r²SCAN predicts that K2NaBi (space group F-43m) has an isotropic average of the lattice thermal conductivity tensor at 300 K of 0.534 W m⁻¹ K⁻¹ and a κl,avg (300 K, no isotope scattering) of 0.535 W m⁻¹ K⁻¹.
HSE gives Ti3ZnAlIn (space group I4/mmm) a calculated VBM–CBM gap of 0.00 eV.
LAK predicts that InGa (space group Cmcm) has a D(E) averaged from about 0.2 eV below to about 0.2 eV above EF of 0.380 states/eV per atom and an average vF of 12.31 10⁵ m/s.
r²SCAN predicts that ZrSn2S6 (space group R-3) has a directionally averaged hole effective mass (harmonic mean) of 0.731 m₀.